Calculated properties

formula	case	functional	Nb-F separation at the saddle point (bond formed in the reaction) [Å]	Nb-F distance at the transition state, a bond that the reaction breaks, shorter of two [Å]	Nb–F distance at the saddle point, longer of two bonds broken by the reaction [Å]	lower limit of the imaginary vibrational frequency at the transition state [1/cm]
Nb(110) with a terrace F density of 3.3 per nm²	etch step *NbF3 + *F → NbF4(g) (the Nb is an adatom, and takes F from the terrace), 1.23 nm² cell	r2SCAN+rVV10	2.41	2.31	2.69	69